Computed values

SnPbCs$_{2}$BrCl$_{5}$ (I4mm) by GGA-PBEsol -> m$_{e}$* 0.23 m₀
Sn$_{2}$SiGeS$_{4}$Se$_{4}$ (C2) by GGA-PBEsol -> m$_{e}$* 0.28 m₀
ZnMg$_{3}$Ge$_{2}$O$_{8}$ (P-3m1) by mBJ -> m$_{e}$* 0.46 m₀
CdMg$_{7}$S$_{4}$Te$_{2}$Se$_{2}$ (Pm) by PW91 -> m$_{e}$* 0.21 m₀
Hg$_{3}$AsSe$_{3}$SI (P6$_{3}$mc), 2D form, number of layers: 3 by PBE+D3(BJ) -> m$_{e}$* 0.22 m₀
Sr$_{3}$BaS$_{4}$ (Pm-3m) by GGA-PBE -> m$_{e}$* 0.42 m₀
BaCaZr2O6 (Fm-3m) by LDA -> m$_{e}$* 0.51 m₀
Mg$_{4}$RbKAs$_{2}$S$_{2}$ (C222) by GGA-PBEsol -> m$_{e}$* 0.16 m₀